Within TASK, a Ta_Zr center (site 3 of 3) in ordered Hf0.25Zr0.75S1.5Se0.5 in P2/m (substitution level 1/6) (remark: doubtful) is found to have a net spin magnetic moment per cell of 0.989 Bohr magnetons and a largest local spin magnetic moment μ_spin of 0.546 Bohr magnetons.
Within r²SCAN+rVV10, a Co_Tl center in Na2YTlBr6 in R3 (substitution level 1/4) is found to have a net spin magnetic moment per cell of 2 Bohr magnetons and a largest local spin magnetic moment μ_spin of 1.936 Bohr magnetons.
Within GAM, an Ag_Pd center (site 2 of 2) in BaPd3Ge in Imma (substitution level 1/18) is found to have a N(E) within ~0.4 eV of EF of 0.440 states/eV per atom.
Within r2SCAN, Li2RaGeSe4 in I-42m is found to have an average electron effective mass of 0.42 m0.
a silver antimony sulfide(1 0 0) slab in P4mm (film 8.2 angstroms in thickness) was studied in rMS-RPBEl, where its electron affinity χ equals 4.4 eV.
The (110) surface of Nb5WMn4 in P4/mmm (6.5 Å film) was studied in r2SCAN, where its N(E) within ~0.2 eV of EF equals 0.677 states/eV per atom, its spin polarization near EF equals -23.45 % and its largest local spin magnetic moment μ_spin equals 3.299 Bohr magnetons.
Y17SbB36 in R-3m was studied in r2SCAN, where its a-axis length equals 9.829 angstrom and its unit-cell parameter c equals 23.41 angstrom.
Within r²SCAN-L, the (101) surface of Ta4FeRh in P4/mcc (7.8 Å film) is found to have a workfunction of 4.3 eV.
The (010) surface of W2CoNi in C2/m (4.2 Å film) was studied in HSE06 (remark: doubtful), where its workfunction equals 3.9 eV.
Within HSE06, a thin film exposing the (110) face of Mn2Fe3Co2 (~11 Å thick, indexed on the ordered crystal's axes, outermost Co replaced by Ni) is found to have a N(E) within ~0.2 eV of EF of 0.279 states/eV per atom, a spin polarization near EF of -1.92 % and a largest local spin magnetic moment μ_spin of 3.769 Bohr magnetons.
Within r²SCAN+SOC, a Mo_Zr center (11-fold site) in Zr2Sn in P63/mmc (substitution level 1/24) (remark: doubtful: it includes the strain energy of another functional's geometry) is found to have an energy of substitution of 1.9 eV.
Within SevenNet-l3i5 (machine-learned potential), the (11-20) surface of LaAu2ZnAl2 in P-3m1 (6.6 Å film) is found to have a specific surface energy of 0.8 J/m^2.
Within PET-OMat-S (machine-learned potential), TiCoNiZn in I-4m2 is found to have a compression modulus of 167 GPa.
Within r2SCAN, a neutral Va_Li center in LiLaGe2 in Pnma (supercell size: 32 atoms) is found to have an average outward displacement of the defect's nearest neighbors of -0.026 angstrom and a largest displacement of a host atom of 0.054 angstrom.
The (100) surface of Ca2MoO5 in C2 (4.3 Å film) was studied in HSEsol, where its calculated minimum vertical band gap equals 4.090 eV.
Within r²SCAN+D3(BJ), a N_S center (site 1 of 4) in 6R-tantalum disulfide in R3m (substitution level 1/16) is found to have an a-axis length of 3.333 angstrom, a doped-site bond distance d_avg, averaged over the 3 nearest neighbours of 2.005 angstrom and a ΔV_atom/V_atom of -0.597 %.
Within HISS, a LaMnSbO6(11-20) slab in P312 (film 7.7 angstroms in thickness) is found to have an ionisation energy of 8.2 eV.
Within SevenNet-0+D3(BJ) (machine-learned potential), Rb2TiCl4Br2 in I4/mmm is found to have a mean atomic volume of 29 Å³ per atom.
Sr2WO4 in Fmmm was studied in PBEsol, where its mean atomic volume equals 14 Å³ per atom.
A Ge_Ga center in ordered YCu2Ga0.5Al1.5 in P-4m2 (substitution level 1/4) was studied in r²SCAN+rVV10, where its energy of substitution equals -0.1 eV.
a Mn3Co7(1 0 1) slab in P4/mmm (film 4.8 angstroms in thickness) was studied in HSE06 (remark: not the ground state; doubtful: it includes the strain energy of another functional's geometry), where its specific surface energy equals 1.8 J/m^2.
Within HISS+SOC, a thin film exposing the (10-10) face of Sc3Ru2NiSn3 (~13 Å thick, indexed on the ordered crystal's axes, outermost Sc replaced by Hf) is found to have a N(E) within ~0.2 eV of EF of 0.434 states/eV per atom.
Hf2SnN4 in Cmcm was studied in r2SCAN, where its heat of formation equals -1.1 eV/atom.
Within WC, a neutral Cu-on-Al antisite in Sc4Ag2CuAl in R-3m (32-atom cell, from the pure elements) (remark: doubtful: it includes the strain energy of another functional's geometry) is found to have an E_form of 0.8 eV.
Within HSE06, a NiAs-type cobalt(II) sulfide(10-10) slab (film 11.4 angstroms in thickness) (remark: doubtful: it includes the strain energy of another functional's geometry) is found to have a specific surface energy of 0.6 J/m^2.
A Pb_Tl center (site 1 of 2) in RbScTl2I6 in R3 (substitution level 1/6) was studied in r2SCAN, where its largest local spin magnetic moment μ_spin equals 0.647 Bohr magnetons.
Within PBEsol, Pb2SnS2Se in P-3m1 is found to have a GH of 32.21 GPa, a polycrystalline Young's modulus (Hill) of 81.43 GPa, an elastic stiffness constant C11 of 98.34 GPa, an elastic stiffness constant C12 of 29.58 GPa, an elastic stiffness constant C13 of 44.79 GPa and an elastic stiffness constant C33 of 82.89 GPa.
Within PBEsol, a thin film exposing the (100) face of HfPtPd2 (t_film ≈ 10 Å, surface ∥ parent {110}_tet, Cu replacing the outermost Pd) is found to have a mean NN distance of 2.684 angstrom, a thickness between the outermost atoms of 7.656 angstrom and a dNN between a substituted site and the rest of the film of 2.666 angstrom.
Cd6SnO8 in Fm-3m was studied in HSE06, where its heat of formation equals -1.2 eV/atom.
Within r2SCAN, a neutral Zn_Hg center in ordered Hg0.25Zn0.75S0.75Se0.25 in R3m (32-atom cell, μi = μi(pure element)) is found to have an E_form of -1.6 eV.
a Fe4CoPdNi2(1 0 0) slab in I4mm (film 3.6 angstroms in thickness) was studied in PBEsol, where its specific surface energy equals 2.5 J/m^2.
A neutral Va_Hf center (16-fold site) in Hf4SiC2 in P21/m (supercell size: 28 atoms) was studied in PBEsol, where its N(E) within ~0.4 eV of EF equals 0.443 states/eV per atom.